Simulation summary

- CoFeB₂ (space group #38), +3% biaxial strain in the (100) plane, other dimensions held: PBEsol (remark: doubtful) strain energy 25.68 meV/atom
- NiPt₆Co₂Fe₃ (space group #38), at 4.5 GPa: PBEsol longest Ni bond length in the first coordination shell 2.669 Å, volume change -1.747 %
- Pb₃Te₂Br₂ (space group #12), -1.5% biaxial strain in the (001) plane: r2SCAN lowest photon energy hν with α ≥ 10 μm⁻¹ 2.058 eV, reflectance R at λ = 589 nm 39.75 %, index of refraction at 589 nm 4.338, k at 589 nm 0.550, index of refraction at 193 nm 0.915, k at 193 nm 1.242
- Cd3Zn2Se3TeS (space group Cm): BEEF-vdW m_e* 0.08 mₑ
- RuW₆Ta (space group #123): PET-OMat-S (machine-learned potential) cell volume per atom 16 Å^3/atom
- BaBiN3 (space group Pm-3m), on the lattice of BaBiO3: HSE06 computed bandgap 0.0 eV
- Ag2Cr2TiSe6 (space group P-31m): PBEsol+DMFT largest screened d-shell local moment in the paramagnetic phase 3.187 μB, largest instantaneous d-shell magnetic moment 3.416 μB
- ordered Zr₀.₅Ti₀.₅AsSe (space group #12): r2SCAN D(E) averaged from about 0.4 eV below to about 0.4 eV above E_F 0.214 states/eV per atom, energy difference ΔE with respect to the Imm2 ordered configuration 1.638 meV/atom
- SnPb₅Se₆ (space group #164), +1% uniaxial strain along [0001]: r2SCAN cell volume per atom 29 Å^3/atom
- ZrLuSi₂ (space group #38): r2SCAN bulk modulus B_0 122 GPa
- GaTi₂N (space group #166): PBEsol θ_D from the mean sound velocity 594.5 K
- Fe3Al2Sn (space group P-3m1): r2SCAN (remark: doubtful) elastic stiffness c11 191.6 GPa, elastic stiffness c12 93.32 GPa, elastic stiffness c13 50.21 GPa, elastic stiffness c33 286.5 GPa, elastic stiffness c44 13.60 GPa, orbital magnetic moment μ_L of the most magnetic species 0.067 μB
- C₁₀H₁₂N₂O₈S₂ (space group #2): HSE06+D3 computed minimum direct band gap 5.208 eV
- VMnInF₆ (space group #149): MACE-MPA-0 (machine-learned potential) wavenumber of the lowest-lying optical phonon at the Brillouin zone centre (negative if imaginary) 55.84 cm-1
- Sc2W2BC2 (space group P1), +1.6% biaxial strain in the (001) plane: PBEsol D(E) averaged from about 0.4 eV below to about 0.4 eV above E_F 0.439 states/eV per atom, strain energy 8.177 meV/atom, average in-plane stress (σ_xx + σ_yy)/2 (tensile > 0) 6.079 GPa
- Al₅Co₂Ti (space group #10): r2SCAN average Co-site bond length (12 nearest neighbors) 2.687 Å
- GaCo₄Mg₃ (space group #123): MACE-MPA-0 (machine-learned potential) (remark: without LO-TO splitting) highest phonon wavenumber at q = 0 (without LO–TO splitting) 278 cm-1
- Zn4NiMnGa2 (space group P4/mmm): PBEsol+SOC (remark: not the ground state) magnetic moment 0.4 Bohr magnetons per atom
- YRu3AlSb (space group P-6m2): AM05 largest single-site spin moment (m_max) 0.000 μB
- Ti2Ni4CdGa (space group P4/mmm): AM05 D(E) averaged from about 0.2 eV below to about 0.2 eV above E_F 0.995 states/eV per atom
- quartz-type GeO₂, -3% uniaxial strain along [0001], other dimensions held: r2SCAN computed minimum direct band gap 4.164 eV [experiment: unstrained GeO2 (hexagonal, quartz type, P3121): band gap 6.6 eV]
- Ga₃AlAsBi₃ (space group #25): r2SCAN θ_D from the mean sound velocity 221.9 K
- Ba4SbTe2Cl (space group I4/mmm): vdW-DF-cx cell volume per atom 41 Å^3/atom
- Ti3Cu4 (space group I4/mmm): LDA magnetic moment 0.0 Bohr magnetons per atom
- AgSbSe₂ (space group #166): PBEsol bulk modulus B_0 71 GPa
- C₈H₆S₂ (space group #14): rVV10 wavenumber of the lowest-lying optical phonon at the Brillouin zone centre (negative if imaginary) 35.27 cm-1
- SnAg₂Se₂Te (space group #36): MACE-MPA-0 (machine-learned potential) (remark: without LO-TO splitting) highest phonon wavenumber at q = 0 (without LO–TO splitting) 204 cm-1
- Ag₃LaO₄ (space group #223): SevenNet-0 (machine-learned potential) bulk modulus B_0 116 GPa
- WVZr (space group #74), +2.4% uniaxial strain along [001]: PBEsol D(E) averaged from about 0.2 eV below to about 0.2 eV above E_F 1.165 states/eV per atom, strain energy 3.656 meV/atom, uniaxial stress (+ tensile, − compressive) 3.038 GPa
- Ti2Al5 (space group R-3m): EAM (force field) elastic stiffness c44 18.72 GPa, Poisson's ratio (Hill) 0.359, longitudinal wave velocity of the polycrystalline aggregate 5.585 km/s, transverse sound velocity v_t of the polycrystalline aggregate 2.621 km/s, θ_D from the mean sound velocity 340.7 K
- ordered In₀.₈Ga₀.₂Sb (space group #166): PBEsol cell volume per atom 27 Å^3/atom
- N (space group #194), at 1.5 GPa: r²SCAN+rVV10 (remark: doubtful) hole effective mass m_h* harmonically averaged over directions 2.626 mₑ